{"compound": "F-terminated Si(100)-(2×1) (one F per dimer atom)", "system": "etch step CF3(g) → CF3 (on the site's neighbour Si), with none of the surface's bonds parted (the first reaction of CF3• near the Si-Si back bond of (*Si)2(*SiF)SiF), supercell cross-section 1.18 nm²", "method": "HSE06-D3(BJ)//r²SCAN+rVV10", "remark": "its k-points omit Γ, so the gap may be too wide", "theoretical electronic band gap of the thin slab prior to the step, with surface states included [eV]": 1.88, "E_HOMO − E_vac of the slab before reaction [eV]": -7.12, "E_LUMO − E_vac of the slab before reaction [eV]": -5.24, "theoretical thin-slab band gap including surface states at the transition state [eV]": 1.65, "theoretical HOMO–LUMO gap of the thin slab with the reaction products adsorbed, including surface states [eV]": 0.84}
{"compound": "bare GaAs(110)", "system": "etch step *GaBr + Br2(g) → *GaBr-Br + Br (on 1 As), where Br is shared with Ga (Br2 splitting its Br-Br bond; once the site has reacted with 1 Br2), 1.35 nm² cell", "method": "HSE06-D3(BJ)//r²SCAN+rVV10", "remark": "its k-points omit Γ, so the gap may be too wide", "theoretical electronic band gap of the thin slab prior to the step, with surface states included [eV]": 2.04, "E_HOMO − E_vac of the slab before reaction [eV]": -6.09, "E_LUMO − E_vac of the slab before reaction [eV]": -4.04, "theoretical HOMO–LUMO gap of the thin slab with the reaction products adsorbed, including surface states [eV]": 1.94}
{"compound": "amorphous SiO2 with 1.4 free OH per nm²", "system": "etch step (*O)3SiF + H2O(g) → (*O)2SiF(OH) + *OH (H2O breaking the Si-O back bond), at the Si that starts bonded to F at 1.58, O at 1.63, O at 1.63 and O at 1.65 Å, whose 1.65 Å bond breaks, 1.45 nm² cell", "method": "HSE06-D3(BJ)//r²SCAN+rVV10", "remark": "one patch of a glass that a learned potential made; one site of one small amorphous model; the surface is metastable, as it has a lower form", "theoretical electronic band gap of the thin slab prior to the step, with surface states included [eV]": 6.94, "E_HOMO − E_vac of the slab before reaction [eV]": -8.98, "E_LUMO − E_vac of the slab before reaction [eV]": -2.03, "theoretical thin-slab band gap including surface states at the transition state [eV]": 6.51, "theoretical HOMO–LUMO gap of the thin slab with the reaction products adsorbed, including surface states [eV]": 6.92}
{"compound": "F/Si0.5Ge0.5(100)-(2×1) at a coverage of one F on each dimer atom", "system": "etch step (*GeF)(*Si)2SiF + F2(g) → (*Si)2SiF2 + *GeF2 (F2 breaking the Si-Ge dimer bond), initial d(Si–F) = 1.59 Å, d(Si–Si) = 2.35 and 2.35 Å, d(Si–Ge) = 2.47 Å at the reacting Si, 2.47 Å bond cleaved, 1.22 nm² supercell", "method": "HSE06-D3(BJ)//r²SCAN+rVV10", "remark": "its k-points omit Γ, so the gap may be too wide; one random arrangement of the alloy", "theoretical electronic band gap of the thin slab prior to the step, with surface states included [eV]": 1.82, "E_HOMO − E_vac of the slab before reaction [eV]": -7.38, "E_LUMO − E_vac of the slab before reaction [eV]": -5.56, "theoretical HOMO–LUMO gap of the thin slab after the step (including surface states, any gaseous product removed) [eV]": 1.91, "highest occupied orbital energy ε_HOMO of the slab relative to E_vac (post-step, any volatile product removed) [eV]": -7.38, "slab LUMO energy vs. vacuum after reaction, with any gas-phase product removed [eV]": -5.48}
{"compound": "Ge(100)-(2×1), with one F on each dimer atom", "system": "etch step Br2(g) → Br (on a further Ge and a further Ge) + Br (on the site's own Ge), with the surface's Ge-Ge parted, and Ge-F formed (the first reaction of Br2 near the Ge-Ge back bond of (*Ge)2GeF2; once the site has reacted with 1 F2), 1.28 nm² cell", "method": "HSE06-D3(BJ)//r²SCAN+rVV10", "remark": "its k-points omit Γ, so the gap may be too wide", "theoretical electronic band gap of the thin slab prior to the step, with surface states included [eV]": 1.75, "E_HOMO − E_vac of the slab before reaction [eV]": -7.62, "E_LUMO − E_vac of the slab before reaction [eV]": -5.87, "theoretical thin-slab band gap including surface states at the transition state [eV]": 1.23, "theoretical HOMO–LUMO gap of the thin slab with the reaction products adsorbed, including surface states [eV]": 1.68}
{"compound": "fluorinated β-Ga2O3(010), with 2.9 terminal F and 8.7 bridging F per nm²", "system": "etch step *GaF2 + *O + HF(g) + H2O(g) → *GaF2-F + *O-H + H2O(g) (HF splitting its H-F bond over GaF2 and O, with H2O as the proton's relay), at a site with one Ga that starts bonded to F at 1.75, F at 1.99, O at 1.87, O at 1.87 and O at 2.05 Å, 1.37 nm² cell", "method": "r²SCAN+rVV10", "remark": "the surface is metastable, as it has a lower form", "theoretical electronic band gap of the thin slab prior to the step, with surface states included [eV]": 3.27, "theoretical thin-slab band gap including surface states at the transition state [eV]": 3.23, "theoretical HOMO–LUMO gap of the thin slab after the step (including surface states, any gaseous product removed) [eV]": 3.23}
{"compound": "β-Si3N4(0001) with Cl and NH coverages of 6.0 and 6.0 nm⁻²", "system": "etch step (*N)2(*NH)SiCl + HCl(g) → (*N)(*NH)SiCl2 + *NH (HCl breaking the Si-N back bond (to *N)), supercell cross-section 1.50 nm²", "method": "r²SCAN+rVV10", "remark": "one edge is a state of the slab's back; the saddle covers only a later part of the step; the saddle may be that of another motion", "theoretical thin-slab band gap including surface states at the transition state [eV]": 4.50}
{"compound": "hydroxylated monoclinic HfO2(-111), with 2.3 terminal OH and 2.3 bridging OH per nm²", "system": "reaction O-H* + O-SiCl3* → (O)2SiCl2* + HCl (later ligand exchange; following O-H* + SiCl4 → O-SiCl3* + HCl; the grafted Si is bonded to two O of the surface), 1.31 nm² cell", "method": "HSE06-D3(BJ)//r²SCAN+rVV10", "theoretical thin-slab band gap with surface states for the starting surface [eV]": 5.60, "E_HOMO − E_vac of the slab before the reaction step [eV]": -8.20, "vacuum-referenced LUMO level of the slab prior to the reaction [eV]": -2.60}
{"compound": "(10-10) surface of AlN, otherwise clean", "system": "reaction AlCl3(g) + NH2* → NH(AlCl2)* + HCl(g) (exchange with a surface group; the two bonds swap partners) at a surface Al atom, an adjacent nitrogen terminated by hydrogen, lateral cell area 1.23 nm²", "method": "HSE06-D3(BJ)//r²SCAN+rVV10", "remark": "its k-points omit Γ, so the gap may be too wide", "theoretical thin-slab band gap with surface states for the starting surface [eV]": 3.99, "E_HOMO − E_vac of the slab before the reaction step [eV]": -6.09, "vacuum-referenced LUMO level of the slab prior to the reaction [eV]": -2.10, "theoretical post-reaction bandgap of the thin slab with surface states included and any volatile product desorbed [eV]": 4.04, "position of the slab's highest filled level on the vacuum scale following the reaction and release of any volatile product [eV]": -6.39, "energy of the slab's lowest unoccupied state relative to the vacuum level after reaction and removal of any gas-phase product [eV]": -2.35}
{"compound": "clean GaN(10-10) surface", "system": "etch step CCl4(g) → CCl3 (on 2 Ga) + Cl (on 1 Ga), where the CCl3 is held only through its Cl, with no bond from its C to the surface (CCl4 breaking its C-Cl bond), supercell cross-section 0.99 nm²", "method": "r²SCAN+rVV10", "remark": "a far lower form of the product probably exists; the path was followed in a higher electronic state", "theoretical HOMO–LUMO gap of the thin slab with the reaction products adsorbed, including surface states [eV]": 0.93}
{"compound": "fluorinated α-Al2O3(0001) with 5.1 terminal F and 5.1 μ-F per nm²", "system": "etch step *AlF + *O + HF(g) → *AlF-F + *O-H (HF splitting its H-F bond), at a site with one Al that starts bonded to O at 1.78, O at 1.80, O at 1.88, O at 1.92, O at 1.97 and F at 1.89 Å, 1.37 nm² cell", "method": "HSE06-D3(BJ)//r²SCAN+rVV10", "theoretical electronic band gap of the thin slab prior to the step, with surface states included [eV]": 7.61, "E_HOMO − E_vac of the slab before reaction [eV]": -11.19, "E_LUMO − E_vac of the slab before reaction [eV]": -3.59}
{"compound": "(110) surface of GaP, otherwise clean", "system": "reaction AsH2* → AsH* + H* (decomposition of an adsorbed fragment; the group's H moves to a surface P atom that is three or more bonds from its site, and its As atom bonds to a surface P atom that is three or more bonds from its site) at two bonded surface atoms (Ga-AsH2 and P-H), slab area 1.25 nm² per cell", "method": "HSE06-D3(BJ)//r²SCAN+rVV10", "remark": "its electronic state is in doubt; its k-points omit Γ, so the gap may be too wide; the saddle may be that of another motion", "theoretical band gap of the thin slab at the transition state (surface states included) [eV]": 0.49}
{"compound": "clean m-ZrO2 (-111) surface", "system": "etch step SF4(g) → F (on 1 Zr) + SF3 (on 1 O and 2 Zr) (SF4 breaking its S-F bond), supercell cross-section 1.33 nm²", "method": "HSE06-D3(BJ)//r²SCAN+rVV10", "theoretical electronic band gap of the thin slab prior to the step, with surface states included [eV]": 5.25, "E_HOMO − E_vac of the slab before reaction [eV]": -7.57, "E_LUMO − E_vac of the slab before reaction [eV]": -2.32, "theoretical HOMO–LUMO gap of the thin slab with the reaction products adsorbed, including surface states [eV]": 5.22}
{"compound": "non-crystalline Si2N2O with functional groups at areal densities of 1.7 nm⁻² (NH2), 3.4 nm⁻² (OH) and 3.4 nm⁻² (NH)", "system": "etch step (*O)Si(OH)3 + H2O(g) → *OH + Si(OH)4(g) (H2O breaking the last Si-O back bond; once the site has reacted with 2 H2O), Si site with initial Si-O bond lengths of 1.62, 1.63, 1.63 and 1.68 Å, cleavage of the 1.68 Å bond, 1.18 nm² surface cell", "method": "HSE06-D3(BJ)//r²SCAN+rVV10", "remark": "its edge-sharing tetrahedra may be unusually reactive; one patch of a glass that a learned potential made; one site of one small amorphous model; the product has a lower form; the surface is metastable, as it has a lower form", "theoretical HOMO–LUMO gap of the thin slab after the step (including surface states, any gaseous product removed) [eV]": 4.97, "highest occupied orbital energy ε_HOMO of the slab relative to E_vac (post-step, any volatile product removed) [eV]": -5.82, "slab LUMO energy vs. vacuum after reaction, with any gas-phase product removed [eV]": -0.85}